InGdSe₂ (R-3m) | WC | largest spin moment on one atom 6.924 μB
Al₂IrCoBe₈ (P-4m2), +1% [100] uniaxial strain, lateral dimensions fixed | PBEsol0 (remark: doubtful: the k-points may have missed a band edge, or a crossing of bands) | calculated smallest direct gap 1.595 eV